When KIBr6 [P1] is calculated with r²SCAN+rVV10, the valence-band separation Ev1 − Ev2 is 0.20 eV. We ran r²SCAN+rVV10 on tetragonal In₂KBr₃ [#139] and found that its valence-band separation Ev1 − Ev2 is 0.28 eV. When monoclinic C₆H₄N₆O₈Pb₃ [#15] is calculated with r²SCAN+rVV10, the valence-band separation Ev1 − Ev2 is 0.00 eV. We ran DFT-r2SCAN on monoclinic potassium molybdate [#12] and found that its valence-band separation Ev1 − Ev2 is 0.10 eV. We ran r²SCAN+rVV10 on monoclinic C₈H₂₀F₄O₄Te [#4] and found that its valence-band separation Ev1 − Ev2 is 0.00 eV. We ran DFT-r2SCAN on orthorhombic AlNaOSe [#26] and found that its valence-band separation Ev1 − Ev2 is 0.00 eV. We ran DFT-r2SCAN on monoclinic cesium dititanate [#12] and found that its valence-band separation Ev1 − Ev2 is 0.06 eV. We ran r²SCAN+rVV10 on rhombohedral Ba₂SbAt [#166] and found that its valence-band separation Ev1 − Ev2 is 0.00 eV.